Simulation summary

Na2LiAs2 in C2/m / HSE06 / calculated band gap: 0.0 eV
Rb3Co2F7 in I4/mmm / HSE06 / calculated band gap: 5.1 eV
BiZrNbO6 in P-31c / HSE06 / calculated band gap: 3.0 eV
NiPt2Se6 in C2/m / HSE06 / calculated band gap: 0.2 eV